According to PBEsol on HSE06 geometries, substitutional Ca on the Al site next to substitutional C on the Al site in sapphire (Al2O3) (q = -1, S = 1/2, approximately C1 symmetry) has a net spin on all the Al atoms of 0.04 electrons, a net spin on all the C atoms of 0.65 electrons, a net spin on all the Ca atoms of 0.00 electrons and a net spin on all the O atoms of 0.30 electrons.
According to r²SCAN on HSE06 geometries, substitutional Si on the Al site next to substitutional Sc on the Al site in AlN (q = 0, S = 1/2, approximately C1 symmetry) has a net spin on all the Al atoms of 0.35 electrons, a net spin on all the N atoms of 0.29 electrons, a net spin on all the Sc atoms of 0.34 electrons and a net spin on all the Si atoms of 0.01 electrons.